C20H18N4O12S2 (P-1)
functional: r2SCAN+rVV10
ΔE(VB1–VB2): 0.14 eV

PtSe (P42/m)
functional: r2SCAN
shear elastic modulus: 40.2 GPa
Young's modulus: 109 GPa
Poisson's ratio: 0.36
density: 11.5 g/cm3
K: 132 GPa
universal anisotropy index A^U: 0.56

Mn2Am2O7 (Fd-3m)
functional: r2SCAN+U
occupation n_2p per O atom: 4.8
oxygen 2p band centre (filled states only, Fermi level at zero): -4.15 eV

Y2ScZn2 (P4/mbm)
functional: r2SCAN
maximum sphere-projected spin moment: 0.26 Bohr magnetons

NdRu2Si2 (I4/mmm)
functional: r2SCAN
V_zz(Ru): 5.89 ×10²¹ V/m²
Ru quadrupolar asymmetry parameter η_Q: 0.00
size of the Ru NMR quadrupolar coupling C_Q: 65.6 MHz
highest-frequency Ru NQR line: 19.7 MHz
V_zz(Si): 2.98 ×10²¹ V/m²
Si quadrupolar asymmetry parameter η_Q: 0.00

Ba2Pd3AuGe4 (P-4m2)
functional: r2SCAN
closest Pd–Ge contact distance: 2.59 angstrom
closest Au–Ge contact distance: 2.62 angstrom
closest Ba–Ge contact distance: 3.42 angstrom

Ni2CoGe (I4/mmm)
functional: r2SCAN
C_abs/V of a small sphere in water (400–700 nm): 17 μm²/μm³
C_abs/V of a small sphere in water (700–1350 nm): 3.7 μm²/μm³

Eu2Te4O11 (C2/c)
functional: r2SCAN
ratio of bulk to shear moduli (K/G): 1.48
longitudinal wave velocity: 3.96 km s⁻¹
shear sound velocity: 2.36 km s⁻¹
average sound speed v_avg: 2.61 km s⁻¹
Θ_D: 315 K
minimum lattice thermal conductivity κ_min: 0.79 W/m·K

PaV3O6 (R3)
functional: r2SCAN+U
mean Bader atomic volume of protactinium: 15.9 Å³
mean Bader atomic volume of vanadium: 9.0 Å³
mean Bader atomic volume of oxygen: 12.4 Å³

KZnAuTe2 (Cmme)
functional: r2SCAN+rVV10
enthalpy of formation: -0.58 eV atom⁻¹

Cu4AgSb (F-43m), 121Sb Mössbauer spectroscopy
functional: r2SCAN
δ_IS (Sb, rel. to InSb): -0.81 mm/s
quadrupole coupling eQV_zz at the Sb site: 0.00 mm/s

half-Heusler TbNiSb
functional: HSE06
remark: 4f levels left out
calculated smallest direct gap: 1.54 eV
calculated SOC-corrected band gap: 0.45 eV
calculated direct band gap with SOC: 1.46 eV

Sm3TlC (Pm-3m)
functional: r2SCAN
stiffness matrix element C11: 156 GPa
stiffness matrix element C12: 32.9 GPa
stiffness matrix element C44: 54.5 GPa

X1-LSO
functional: r2SCAN + spin-orbit coupling
spin splitting of the valence band: 0.00 meV
valence-band spin-splitting coefficient α: 0.00 eV Å
conduction-electron spin splitting: 0.00 meV
SOC-induced spin-splitting parameter α (conduction band): 0.00 eV Å

Ac(SeO4)Cl (C2/m)
functional: r2SCAN
ΔE(VB1–VB2): 0.22 eV

CaPdAgZn (R3m)
functional: r2SCAN
mean Bader atomic volume of calcium: 14.7 Å³
mean Bader atomic volume of palladium: 25.4 Å³
mean Bader atomic volume of silver: 24.9 Å³
mean Bader atomic volume of zinc: 17.6 Å³